{"formula": "Pb8Se3Te5", "sg": "Pmm2", "case": "neutral Se vacancy (site 3 of 3), pure-element reservoirs, 32-atom supercell", "xc": "r²SCAN+rVV10", "formation energy E_f [eV]": 2.70}
{"formula": "Ga2MnO4", "sg": "C2/m", "case": "(010) face, 6.0 Å slab", "xc": "HISS", "remark": "not the ground state", "magnetization M [μB per atom]": 0.71}
{"formula": "Hf4SSeTe6", "sg": "Pm", "xc": "rVV10", "bulk modulus B [GPa]": 34}
{"formula": "Cs2GeAs2", "sg": "Ibam", "case": "Se substituting for As, 1 in 12", "xc": "PBEsol", "remark": "doubtful", "calculated largest gap near EF [eV]": 0.584}
{"formula": "FePt3", "sg": "P63/mmc", "case": "(0001) face, 8.9 Å slab", "xc": "HSE06", "calculated E_gap [eV]": 0.00}
{"formula": "Mg2O4Si", "sg": "I-42d", "case": "N-on-O substitution, site fraction 1/24", "observed": "undoped Mg2O4Si (forsterite, Pnma): band gap 8.4 eV (single crystal)", "xc": "HSE06", "calculated largest gap near EF [eV]": 3.347, "calculated highest occupied to lowest unoccupied eigenvalue gap [eV]": 3.347, "total magnetization of the cell [Bohr magnetons]": 1, "largest on-site spin moment [Bohr magnetons]": 0.609}
{"formula": "geikielite (MgTiO3)", "sg": "R-3", "case": "Be substituting for Mg, 1 in 8", "observed": "undoped MgTiO3 (geikielite, R-3): band gap 3.7 eV", "xc": "r²SCAN+rVV10", "calculated largest gap near EF [eV]": 3.861, "calculated highest occupied to lowest unoccupied eigenvalue gap [eV]": 3.861}
{"formula": "CrMn3Te8", "sg": "R-3m", "case": "sheet, 2L", "xc": "SOGGA", "E_vac − EF [eV]": 4.82}
{"formula": "Ge5La2Pd3", "sg": "C2/c", "case": "neutral native Ge interstitial, 40 atoms per supercell", "xc": "HSEsol", "density of electronic states g(E) within roughly 0.4 eV on either side of the Fermi level [states/eV per atom]": 0.275}
{"formula": "Mo2S7Se3W3", "sg": "Cm", "case": "P-on-S substitution (site 5 of 7), site fraction 1/14", "xc": "OFR2", "remark": "doubtful: it includes the strain energy of another functional's geometry", "ΔE_sub [eV]": 1.81}
{"formula": "MgMnRh2", "sg": "P4/mmm", "case": "neutral Mn vacancy, pure-element reservoirs, 32-atom supercell", "xc": "PBEsol", "formation energy E_f [eV]": 2.42}
{"formula": "BaBi4Br2O6", "sg": "I4/mmm", "case": "neutral native O interstitial, 26 atoms per supercell", "xc": "HISS", "density of electronic states g(E) within roughly 0.4 eV on either side of the Fermi level [states/eV per atom]": 0.013}
{"formula": "Fe3Ir", "sg": "Pmmn", "xc": "HSE06", "magnetization M [μB per atom]": 2.43}
{"formula": "LaNi4Si2", "sg": "I4/mcm", "case": "(101) face, 5.1 Å slab", "xc": "LDA", "E_vac − EF [eV]": 3.58}
{"formula": "AlCOY", "sg": "R-3m", "case": "(11-20) face, 3.4 Å slab", "xc": "LDA", "calculated minimum direct band gap [eV]": 1.341}
{"formula": "PPdTi", "case": "(001) film, approximately 11 Å thick, indexed in the ordered unit cell, with Zr on the outermost Ti sites", "xc": "PBEsol", "average nearest-neighbor distance ⟨dNN⟩ [Å]": 2.452, "thickness between the outermost atoms [Å]": 9.806, "minimum distance d_min from a substitution site to any atom in the rest of the slab [Å]": 2.588}
{"formula": "Al5Ba5P", "sg": "P-6m2", "case": "neutral P-on-Al antisite (6-fold site), pure-element reservoirs, 44-atom supercell", "xc": "MS-PBEl", "remark": "doubtful: it includes the strain energy of another functional's geometry", "formation energy E_f [eV]": -0.29}
{"formula": "GaMgS4Y", "sg": "Imma", "xc": "r²SCAN", "lattice constant a [Å]": 7.537, "unit-cell edge length b [Å]": 7.550, "lattice parameter c [Å]": 10.63}
{"formula": "Ca2GeN4Si", "sg": "I-4", "case": "B-on-Si substitution, site fraction 1/4", "xc": "PBEsol", "ΔE_sub [eV]": 3.39}
{"formula": "AsBaCu", "sg": "P63/mmc", "case": "neutral interstitial F atom, 24 atoms per supercell", "xc": "rMS-RPBEl", "density of electronic states g(E) within roughly 0.4 eV on either side of the Fermi level [states/eV per atom]": 0.183}
{"formula": "NiC4N2H8O4", "sg": "C2/m", "case": "sheet, 1 ML", "xc": "optPBE-vdW", "electron affinity [eV]": 3.72}
{"formula": "Ni3Rh2", "case": "(001) film, thickness ≈ 13 Å, indexed as {110} in the underlying cubic cell, Pt substituted for the outermost Ni", "xc": "HSE06", "calculated E_gap [eV]": 0.00}
{"formula": "MoNb2TaW2", "sg": "Amm2", "case": "(010) face, 9.0 Å slab", "xc": "HSE06", "density of electronic states g(E) within roughly 0.2 eV on either side of the Fermi level [states/eV per atom]": 0.687}
{"formula": "spinel Al2CdO4", "sg": "Fd-3m", "xc": "r²SCAN", "cell volume per atom [Å3/atom]": 10.5}